First-principles data

formula; symmetry; method; result
Na3In2Hf4N8F; #156; Boltzmann equation in the hybrid HSE06; "wave-like tunneling fraction of κL at 300 K from the Boltzmann transport equation with HSE06 4.27 %; κL,max/κL,min (HSE06, 300 K) 7.3; HSE06 lattice thermal conductivity along the least conductive direction at 300 K 1.87 W/m-K; mean relative phonon linewidth at 300 K (HSE06) 2.0 %; HSE06-BTE ⟨κl⟩ at 300 K 9.71 W/m-K"
InAl4N5; #9; Boltzmann equation in the hybrid HSE06; "wave-like tunneling fraction of κL at 300 K from the Boltzmann transport equation with HSE06 0.00 %; κL,max/κL,min at 300 K (HSE06, BTE) 1.11; LTC in the most thermally resistive direction at 300 K from the phonon Boltzmann equation at the HSE06 level 66.90 W/m-K; avg. phonon linewidth/frequency (300 K, BTE, HSE06) 0.30 %; HSE06-BTE ⟨κl⟩ at 300 K 69.99 W/m-K; κl,avg (HSE06, T = 300 K, grain size 20 nm) 8.4 W/m-K"
Rb3Ca2VMo2O12; #5; Boltzmann equation in the hybrid HSE06; "wave-like tunneling fraction of κL at 300 K from the Boltzmann transport equation with HSE06 49.95 %; κL,max/κL,min at 300 K (HSE06, BTE) 1.28; LTC in the most thermally resistive direction at 300 K from the phonon Boltzmann equation at the HSE06 level 0.75 W/m-K; avg. phonon linewidth/frequency (300 K, BTE, HSE06) 4.61 %; HSE06 lattice thermal conductivity κ_lat at 300 K, averaged over x, y and z 0.84 W/m-K"
GaAlF6; Imma; Boltzmann equation in the hybrid HSE06; "wave-like tunneling fraction of κL at 300 K from the Boltzmann transport equation with HSE06 5.27 %; κL,max/κL,min at 300 K (HSE06, BTE) 1.15; LTC in the most thermally resistive direction at 300 K from the phonon Boltzmann equation at the HSE06 level 8.09 W/m-K; avg. phonon linewidth/frequency (300 K, BTE, HSE06) 1.49 %; HSE06 lattice thermal conductivity κ_lat at 300 K, averaged over x, y and z 8.8 W/m-K"